Computed values

formula & space group & case & theory & remark & result \\
\hline
gas-phase reaction Ti(NEt2)4 + HF → TiF(NEt2)3 + HNEt2 & - & - & transition-state theory on ωB97M-V//PBE0-D3(BJ) & not checked against measurements; the reactants first form a complex; the barrier from the reactants' complex may be much higher & common logarithm of the pseudo-unimolecular rate constant in s⁻¹ at 200 °C with the co-reactant at 100 Pa 5.8; common logarithm of the pseudo-unimolecular rate constant in s⁻¹ at 300 °C with the co-reactant at 100 Pa 5.1; common logarithm of the pseudo-unimolecular rate constant in s⁻¹ at 400 °C with the co-reactant at 100 Pa 4.6 \\
gaseous WF3Cl2 & - & name: dichlorotrifluorotungsten & ωB97M-V//ωB97X-D3(BJ) & not checked against measurements & IE_v 9.42 eV; adiabatic ionization energy 8.91 eV; electron affinity (vertical) 2.35 eV; EA (adiabatic) 3.09 eV; vertical electron detachment energy of the anion 3.60 eV \\
the gas-phase reaction BH2(OEt) → BH(OEt) + H & - & - & a collision-limit estimate on PBE0-D3(BJ) & not checked against measurements & log10(k∞,max/s⁻¹) at 200 °C -29.2; log10(k∞,max/s⁻¹) at 300 °C -21.1; log10(k∞,max/s⁻¹) at 400 °C -15.5 \\
gas-phase dissociation InF3(OMe2) → InF2(OMe2) + F & - & - & PBE0-D3(BJ)//ωB97X-D3(BJ) & not checked against measurements & 0 K bond dissociation energy 4.55 eV \\
amorphous SiOCN containing 11 atomic percent hydrogen (modeled as Si40O40N18C10H14) & - & one Cl2 molecule, energetically preferred site in one glass model, centered 3.14 Å from the nearest atom of the unperturbed network, closest approach Cl–H at 2.40 Å & r2SCAN+rVV10 & not checked against measurements; the glass is a bond-switching model; for the intact gas, which may also react with the glass & solution energy (relative to the free gas, negative if bound) -0.76 eV; zero-point energy (ZPE) contribution to the energy of solution 0.02 eV \\
gas-phase reaction IrBr(CO)2⁻ → Ir(CO)2⁻ + Br & - & - & ωB97M-V//ωB97X-D3(BJ) & not checked against measurements & reaction energy for dissociation at 0 K 3.65 eV \\
2H-Se2W & - & defect pair of a substitutional P impurity at the Se site and a H interstitial defect, 2H polytype, at the measured lattice, charge 0, atom: P with 1 H at 1.41 Å, 3 W at 2.38 Å and 1 Se at 3.05 Å, part of the defect & r2SCAN ΔSCF & such values missed their lab check, which had only other elements & P 2p binding energy minus that of phosphorus substituting for selenium in charge state -1 1.75 eV; initial-state contribution to the P 2p core-level shift relative to substitutional P on the Se site in charge state -1 1.49 eV; final-state relaxation contribution to the P 2p BE shift (reference: P on the Se sublattice at charge -1) 0.26 eV \\
gaseous Ir(C2H4)2I & - & - & ωB97X-D3(BJ) & - & electric dipole moment 4.08 D \\
threefold-coordinated Si atom with one dangling bond and three N neighbours, near the interface between Si3N4 and the polar faces of GaN & - & 5.1 Å into the amorphous Si3N4 from interface 2, the N face, (000-1), of GaN against Si3N4, total charge 0, reaction: Si• + HF → Si-F + H & r²SCAN & one path at one site in one model; the start was held apart, and is no minimum; the path dips below its start; not checked against measurements & reaction energy, ΔE -0.32 eV \\
Cu (fcc) sigma-7 (321)[-111] symmetric tilt grain boundary with Zn solute & - & areal solute density 1/0.96 nm⁻² & RPBE & only its sign in r2SCAN was checked against measurements & Rice-Wang change in cleavage work per impurity atom (negative when embrittling), impurity left in place on cleavage -0.06 eV \\
monoclinic HfO2 & P2_1/c & substitutional Cu impurity at the Hf site, lowest formation energy configuration for each q & HSE06 & not checked against measurements & lowest principal value of the defect elastic dipole, q = -3, Fermi energy at the valence-band maximum (expansion positive) 4.9 eV; elastic dipole tensor, middle principal component, q = -3, E_F at VBM, positive if the defect expands the lattice 8.5 eV; maximum eigenvalue of the elastic dipole tensor P_ij for q = -3 and E_F = E_VBM (positive = expansive) 19.3 eV \\
gas-phase reaction PMe2F → PMe2 + F & - & - & r2SCAN-D4//PBE0-D3(BJ) & - & DH_298 (bond dissociation enthalpy) 487.6 kJ mol⁻¹ \\
cation-deficient wurtzite Al0.75Sc0.25N with 2.08% of cation sites vacant to compensate Zr on 6.25% of cation sites & - & (0001) film, equibiaxial strain +3%, one SQS realization, cell contents Al32Sc12Zr3N48 & r2SCAN+rVV10 & not checked against measurements; linear only in small fields & ε_11^S (static, ⊥ c) 10.23; static dielectric constant along c at fixed strain 28.78 \\
CO adsorbate on a bare β-Si3N4(0001) slab & - & adsorbed as the whole molecule, 0.67 per square nanometre & rev-vdW-DF2//r2SCAN+rVV10 & not checked against measurements; the surface is metastable, as it has a lower form & adsorption energy, defined as E(adsorbate/surface) − E(surface) − E(free adsorbate) -1.91 eV \\
saddle point for the gas-phase VOCl3 + SiH4 → V(SiH3)(OH)Cl3 addition & - & along the singlet reaction coordinate & ωB97X-D3(BJ) & - & magnitude of the imaginary wavenumber 1488 cm^-1; d(V–H) of the additional bond between the reactants 1.77 Å; order of the additional vanadium-hydrogen bond between the two reacting species from Mayer analysis 0.26; Σq_Hirshfeld (atoms of reactant 1) -0.18 e \\
Hf2Si & I4/mcm & - & r²SCAN & not checked against measurements & product of bulk resistivity and electron mean free path for current along a, with constant mean free path 31.7 ×10⁻¹⁶ Ω m²; ρ₀λ product along c (constant mean free path approximation) 11.9 ×10⁻¹⁶ Ω m²; ρλ averaged over directions at constant λ 20.4 ×10⁻¹⁶ Ω m² \\
Y-doped zinc-blende Ga0.75Sc0.25N (16.7% of cations replaced) & - & cell and ions relaxed to zero stress, single Ga28Sc12Y8N48 SQS cell & r2SCAN+rVV10 & - & average Bader charge per Ga atom 1.60 e; average Bader charge per Sc atom 1.87 e; average Bader charge per Y atom 1.96 e; average Bader charge per N atom -1.73 e \\
hydroxylated (0001) surface of α-quartz SiO2 with 9.7 geminal silanol groups nm⁻² & - & etch step (*O)2Si(OH)2 + HF(g) → (*O)2SiF(OH) + H2O(g) (HF replacing OH), simulation cell with a 1.44 nm² cross-section parallel to the surface & transition-state theory on rev-vdW-DF2//r2SCAN+rVV10 & r2SCAN+rVV10 missed its lab check on barriers & log10(rate/s⁻¹) per free site, from the gas at 1 Torr and 25 °C -5.9; log10(rate/s⁻¹) per free site, from the gas at 1 Torr and 250 °C -2.5; log10(rate/s⁻¹) per free site, from the gas at 1 Torr and 600 °C -0.6; log10 of the rate constant (s⁻¹) from the adsorbed state at 25 °C -4.3; log10 of the rate constant (s⁻¹) from the adsorbed state at 250 °C 2.8; log10 of the rate constant (s⁻¹) from the adsorbed state at 600 °C 6.5 \\
B20Na3 & Cmmm & at the r2SCAN equilibrium geometry, lattice constants ordered c < a < b & r2SCAN + Boltzmann transport with a constant mean free path & this method missed its lab check; a component's sign depends on the scattering that is assumed; so anisotropic that a polycrystal's value can lie far from the mean & ordinary R_H at 295 K (H ∥ a, low-field limit, negative if electron-like) 35.0 ×10⁻¹⁰ m³/C; ordinary Hall coefficient R_0 at 295 K in a weak field parallel to b (negative for electron-like carriers) 9.71 ×10⁻¹⁰ m³/C; 295 K low-field ordinary Hall coefficient (B along c, electrons negative, holes positive) -1.19 ×10⁻¹⁰ m³/C; direction-averaged initial slope dρ_H/dB of the ordinary Hall resistivity at 295 K (negative if electron-like) 14.5 ×10⁻¹⁰ m³/C \\
Ti substituting for Ru at the metastable form of the coincidence interface of RuAl(110) with O-terminated α-quartz SiO2(0001) & - & solute on an Ru site 0.6 Å from the interface, one per 1.26 nm², 10:6 cell match, 0° rotation, SiO2 strain 1.1% and -1% & r²SCAN & not checked against measurements; an idealized interface, with no sites tried inside the SiO2; the partner has distorted; the clean interface may be only metastable; the host has moments that may be an artifact; the interface was relaxed in a higher electronic state & segregation energy E_seg (zero: solute substituting in bulk RuAl, negative: bound) -1.89 eV \\
isolated system of one neutral nitrogen atom and one neutral germanium atom & - & lowest state found, impact parameter b = 0, vs. E_cm & scalar-relativistic PBE0 & not checked against measurements & minimum interatomic separation R_min in a collision at 1 eV 1.317 Å; minimum interatomic separation R_min in a collision at 3 eV 1.269 Å; minimum interatomic separation R_min in a collision at 10 eV 1.162 Å; minimum interatomic separation R_min in a collision at 30 eV 1.005 Å; minimum interatomic separation R_min in a collision at 100 eV 0.780 Å; minimum interatomic separation R_min in a collision at 300 eV 0.568 Å \\
InGaZnO4 in a low-density amorphous state at 5.24 g/cm³ & - & O atom (bonded to 1 In and 2 Ga at 1.89 to 2.19 Å), defect-free quenched configuration #4 & r²SCAN & such values missed their lab check; a learned potential made the glass & ¹⁷O C_Q 5.36 MHz; EFG asymmetry parameter η 0.34 \\
Si(111), H-capped at every top Si atom, with Br in place of 0.9 H per nm² & - & reaction H(surface) + 1/2 Br2(g) → Br(surface) + 1/2 H2(g), simulation cell with a 1.15 nm² cross-section parallel to the surface & HSE06//r2SCAN+rVV10 & r2SCAN+rVV10 missed its lab check on metals & cumulative average reaction energy up to this coverage, starting from zero -1.28 eV \\
hydroxylated monoclinic ZrO2(-111) with 4.5 bridging OH nm⁻² & - & reaction O-H* + Zr(NMe2)4 → O-Zr(NMe2)3* + HNMe2 (Zr(NMe2)4 = tetrakis(dimethylamido)zirconium), surface cell area 1.33 nm², p = 10 Pa & transition-state theory on optB88-vdW//r2SCAN+rVV10 & r2SCAN+rVV10 missed its lab check on sticking probabilities; a lower path may exist & log10(k_rev/s⁻¹) at 250 °C 6.3; log10 of the reactive sticking probability at 250 °C 0.0 \\